Computed values

1. Ti7Ni6 in R-3m, +1.5% biaxial strain in the (0001) plane: MEAM (force field) energy relative to the unstrained cell 5.629 meV/atom, mean in-plane stress, positive in tension 4.272 GPa